Simulation summary

## clean Cu(100), ordered monolayer of the thiol C11H24S (R-SH → RS* + ½ H2, R = undecyl), molecular coverage 3.94 nm⁻², 1 per periodic cell
BEEF-vdW on rev-vdW-DF2 geometries results
remark: not checked against measurements
work function Φ of the uncoated substrate: 4.73 eV

## bare Mo(110), ordered monolayer of the carboxylic acid C9H18O2 (R-COOH → RCOO* + ½ H2, R = octyl), 4.77 molecules per nm², 1 per cell
optB88-vdW on rev-vdW-DF2 geometries results
remark: not checked against measurements; noisy by about 0.05 eV
work function Φ of the uncoated substrate: 4.84 eV